{"compound": "diamond cubic Si", "space_group": "Fd-3m", "system": "interstitial Ta, charge 0, spin 1/2, about C3v symmetry", "method": "r2SCAN on HSE06 geometries", "remark": "sensitive to the k-mesh", "net spin on all the Si atoms [electrons]": 0.69, "net spin on all the Ta atoms [electrons]": 0.31}